tetragonal Zr2SiAs3 (P-4m2)
functional: r²SCAN
elongation of the equilibrium shape: 1
flatness of the equilibrium shape: 1.38
share of the equilibrium shape on its main form of face: 30 %
mean surface energy of the equilibrium shape: 1.08 J/m²
formation energy of a 5 nm particle: -0.734 eV per atom
sphericity of the equilibrium shape: 0.92

monoclinic In25Se24 (Cm)
functional: r2SCAN+rVV10
elongation of the equilibrium shape: 1.03
flatness of the equilibrium shape: 3.96
share of the equilibrium shape on its main form of face: 58 %
mean surface energy of the equilibrium shape: 0.28 J/m²
formation energy of a 5 nm particle: -0.496 eV per atom
sphericity of the equilibrium shape: 0.69

MgF2 (Pbcn)
functional: r²SCAN
elongation of the equilibrium shape: 1.05
flatness of the equilibrium shape: 1.02
share of the equilibrium shape on its main form of face: 48 %
mean surface energy of the equilibrium shape: 0.84 J/m²
formation energy of a 5 nm particle: -3.756 eV per atom
sphericity of the equilibrium shape: 0.93

rhombohedral IrSr4O6 (R-3c)
functional: r²SCAN
elongation of the equilibrium shape: 1.5
flatness of the equilibrium shape: 1
share of the equilibrium shape on its main form of face: 50 %
mean surface energy of the equilibrium shape: 1.05 J/m²
formation energy of a 5 nm particle: -2.376 eV per atom
sphericity of the equilibrium shape: 0.93

Li5Ta6Se12 (Pnnm)
functional: r²SCAN
remark: with most of the surface rearranged
elongation of the equilibrium shape: 1.01
flatness of the equilibrium shape: 1.82
share of the equilibrium shape on its main form of face: 37 %
mean surface energy of the equilibrium shape: 0.75 J/m²
formation energy of a 5 nm particle: -1.021 eV per atom
sphericity of the equilibrium shape: 0.88

CaF2 (Pnma)
functional: r²SCAN
elongation of the equilibrium shape: 1.14
flatness of the equilibrium shape: 1
share of the equilibrium shape on its main form of face: 26 %
mean surface energy of the equilibrium shape: 0.72 J/m²
formation energy of a 5 nm particle: -4.140 eV per atom
sphericity of the equilibrium shape: 0.94
measured: CaF2 (Fm-3m): surface energy 0.45 J/m² (298 K)

Zn4BeS5 (I-4m2)
functional: r2SCAN+rVV10
elongation of the equilibrium shape: 1
flatness of the equilibrium shape: 1.01
share of the equilibrium shape on its main form of face: 69 %
mean surface energy of the equilibrium shape: 0.68 J/m²
formation energy of a 5 nm particle: -0.901 eV per atom
sphericity of the equilibrium shape: 0.90

tetragonal Zr3MgN4 (I4/mmm)
functional: r²SCAN
elongation of the equilibrium shape: 1
flatness of the equilibrium shape: 1.03
mean surface energy of the equilibrium shape: 1.55 J/m²
formation energy of a 5 nm particle: -1.642 eV per atom
sphericity of the equilibrium shape: 0.81

KSn2Sb2 (C2/m)
functional: r2SCAN+rVV10
elongation of the equilibrium shape: 1.09
flatness of the equilibrium shape: 1.03
share of the equilibrium shape on its main form of face: 25 %
mean surface energy of the equilibrium shape: 0.46 J/m²
formation energy of a 5 nm particle: -0.142 eV per atom
sphericity of the equilibrium shape: 0.94

orthorhombic Zr12CsGe12Sb8Te4 (Cmmm)
functional: r2SCAN+rVV10
elongation of the equilibrium shape: 1
flatness of the equilibrium shape: 3.96
share of the equilibrium shape on its main form of face: 65 %
mean surface energy of the equilibrium shape: 0.64 J/m²
formation energy of a 5 nm particle: -0.627 eV per atom
sphericity of the equilibrium shape: 0.69

BeCdSi2As4 (I-4)
functional: r2SCAN+rVV10
elongation of the equilibrium shape: 1.15
flatness of the equilibrium shape: 1
mean surface energy of the equilibrium shape: 0.89 J/m²
formation energy of a 5 nm particle: -0.049 eV per atom
sphericity of the equilibrium shape: 0.94

tetragonal MgK2B4N4H20 (I41/a)
functional: r²SCAN
elongation of the equilibrium shape: 1.01
flatness of the equilibrium shape: 1
mean surface energy of the equilibrium shape: 0.23 J/m²
formation energy of a 5 nm particle: -0.436 eV per atom